Sr2ZnSbP (P2_1/m, monoclinic), Sb vacancy, in the growth that favours it most / r2SCAN+rVV10 with HSE06 band edges (remark: further charges may be stable) / defect formation energy at the valence band maximum (q = +3) 2.24 eV / defect formation energy at the valence band maximum (q = +2) 1.93 eV / defect formation energy at the valence band maximum (q = +1) 1.89 eV / defect formation energy at the valence band maximum (q = 0) 2.85 eV
Sn3(PO4)2 (001) surface (P2_1/c, monoclinic), Sn termination above O, from the bulk band edges / HSE06 hybrid DFT / electron affinity 1.98 eV
wurtzite GaN (P6_3mc, hexagonal), Si–Mn defect pair (Si_Ga–Mn_Ga) / HSE06 hybrid DFT / E_bind (p-type limit, EF = Ev, positive = bound) -0.70 eV / E_bind (EF = Ev + Eg/2, positive = bound) 0.59 eV / E_bind (n-type limit, EF = Ec, positive = bound) 0.59 eV / E_bind (neutral pair from neutral constituents, positive = bound) 2.18 eV
BeCN2 (I-4m2, tetragonal), Si on the N site / HSE06 hybrid DFT / E(+2/+3) - E_VBM 0.55 eV / E_CBM - E(+2/+3) 4.45 eV / E(+1/+2) - E_VBM 0.87 eV / E_CBM - E(+1/+2) 4.13 eV
In2Se2S (I4_1md, tetragonal), S on the In site / r2SCAN+rVV10 with HSE06 band edges (remark: From another starting structure this defect rearranged the whole cell, so a lower form exists, its energies are upper limits, and its levels may be wrong) / E_ZPL (electron capture, initial charge 0) 1.36 eV / relaxation energy for electron capture in charge state 0 0.45 eV / mean energy of the phonons coupled to electron capture by a center of charge 0 18 meV / S (Huang–Rhys, lower bound) for e⁻ capture at q = 0 24.9 / classical barrier for nonradiative electron capture in the 0 charge state 0.45 eV / photoluminescence peak energy for radiative recombination of a conduction-band electron with the defect in charge state 0 0.91 eV
W3Mo (P4/mmm), (001) surface, ending in 2 W over WMo / r2SCAN meta-GGA / WF 4.07 eV
BS2 (10-1) surface (P2_1/c, monoclinic), S (out of BS) termination above 2 S, B (out of BS), S, B, B, S and BS / r2SCAN+rVV10 / surface energy σ 0.17 J/m2
antifluorite K2PtCl6 (331) surface (Fm-3m, cubic), 2 Cl (out of KCl3) termination above KCl (out of KCl3) and Pt / r2SCAN+rVV10 / occupied surface-state energy referenced to the valence band top 0.23 eV / directionally averaged tensile surface stress 0.0 N/m
BaSrCa2S4 (110) surface (Imma, orthorhombic), BaSrCa2S4 termination above BaSrCa2S4, from the bulk band edges / r2SCAN+rVV10 / electron affinity 2.25 eV
Ca2PO3N (010) surface (Pnma, orthorhombic), O termination above Ca2PON / r2SCAN meta-GGA / change in distance of the outermost O atoms from the slab midplane on relaxation -0.10 angstrom
β-SnWO4 (100) surface, O termination above O, from the bulk band edges / HSE06 hybrid DFT / electron affinity 3.12 eV
Ni2ZrSb (P63/mmc), (10-10) surface, ending in half a plane of Sb over Ni2Zr / r2SCAN meta-GGA / directionally averaged tensile surface stress 3.1 N/m
HfRhCu2 (101) surface (I4/mmm, tetragonal), a half-occupied layer of Hf termination above Cu / r2SCAN meta-GGA / directionally averaged tensile surface stress 1.8 N/m
weberite Na2CuGaF7, neutral F vacancy, site 8f at 0.12 0.33 0.05, F-rich / r2SCAN meta-GGA / ΔEf 3.51 eV
monoclinic Ga2Se3, As on the Se site, site 4a at 0.16 0.08 0.38 / r2SCAN with HSE06 band edges (remark: further charges may be stable) / E_ZPL (electron capture, initial charge 0) 1.49 eV / relaxation energy for electron capture in charge state 0 0.51 eV / mean energy of the phonons coupled to electron capture by a center of charge 0 18 meV / S (Huang–Rhys, lower bound) for e⁻ capture at q = 0 27.9 / classical barrier for nonradiative electron capture in the 0 charge state 0.48 eV / photoluminescence peak energy for radiative recombination of a conduction-band electron with the defect in charge state 0 0.99 eV
Nb2PdS6 (C2/m, monoclinic), barium dissolved at low concentration / r2SCAN+rVV10 (remark: it replaces S) / ΔH_soln (at solute saturation) 2.35 eV / volume change 8.6 Å³ per solute atom
Li3BS3 (Pnma, orthorhombic), S vacancy, site 4c at 0.3 0.25 0.16 / r2SCAN with HSE06 band edges / unpaired-spin count for q = +2 0.00 / unpaired-spin count for q = +1 1 / unpaired-spin count for q = 0 0.00
UMoC2 (001) surface (Pnma, orthorhombic), C termination above U / r2SCAN meta-GGA / WF 4.31 eV
ordered Mg0.25Hg0.75Se (110) surface (P-43m, cubic), MgHgSe2 termination above Hg2Se2, from the bulk band edges / r2SCAN+rVV10 / electron affinity 5.42 eV
nitratine (NaNO3) (R-3c), (10-11) surface, ending in half a plane of NaO2 over NO / r2SCAN meta-GGA / surface energy σ 0.30 J/m2
pentahydroborite (CaB2O(OH)6·2H2O), one boron and one calcium atom with their lattice sites swapped, charge: 0 / r2SCAN+rVV10 (remark: ends as another defect, in which an exchanged atom lies far from the site that it was given) / close anti-site pair energy 3.24 eV
ordered Ga0.25Al0.75As (P-43m, cubic) / r2SCAN meta-GGA / ΔEf -0.58 eV atom⁻¹
NbVO5 (101) surface (P4/nmm, tetragonal), O termination above O and O / r2SCAN meta-GGA / surface energy σ 0.62 J/m2
stannite Cu2ZnGeSe4 (I-42m) / r2SCAN meta-GGA / hull distance 8 meV per atom / cohesive energy (E_coh) 3.34 eV atom⁻¹ / ρ_calc 5.54 g cm⁻³; vs experimental value: density = 5.54 g/cm³ (tetragonal stannite, calculated from X-ray cell)
BaP2O6 (100) surface (P2_1/c, monoclinic), O termination above O and Ba / r2SCAN meta-GGA / surface energy σ 0.42 J/m2
Mg4TiN4 (-221) surface (P-1, triclinic), MgN (out of Mg4TiN4) termination above Mg3TiN3 (out of Mg4TiN4) and Mg4TiN4, from the bulk band edges / HSE06 hybrid DFT / ionization energy 5.11 eV
2H-SnS2, P on the S site / r2SCAN+rVV10 with HSE06 band edges (remark: further charges may be stable) / E(+1/+3) - E_VBM 1.01 eV / E_CBM - E(+1/+3) 1.31 eV / E(0/+1) - E_VBM 1.04 eV / E_CBM - E(0/+1) 1.28 eV / E(-1/0) - E_VBM 1.15 eV / E_CBM - E(-1/0) 1.17 eV
MoRu7 (10-10) surface (P-6m2, hexagonal), 2 Ru termination above 2 Ru and MoRu / r2SCAN meta-GGA / WF 4.70 eV
Ag2S2O7 (100) surface (P-1, triclinic), O termination above O, O and 2 Ag, from the bulk band edges / HSE06 hybrid DFT / ionization energy 7.93 eV
hexagonal perovskite BaNiO3, vacancy-mediated Ba self-diffusion, ion charge: 2, path: the easiest / r2SCAN+U on a learned potential's paths / Em 2.60 eV
theta-Al2O3, Hf–Hf defect pair (Hf_Al–Hf_Al) / HSE06 hybrid DFT / net magnetic moment of the defect with charge +2 0 μB / net magnetic moment of the defect with charge +1 1 μB / net magnetic moment of the defect with charge 0 0 μB
M-fergusonite LuNbO4, Cl on the O site, site 8f at 0.17 0.29 0.66 / r2SCAN with HSE06 band edges (remark: further charges may be stable) / emission linewidth at 300 K for hole capture by the 0 charge state 0.62 eV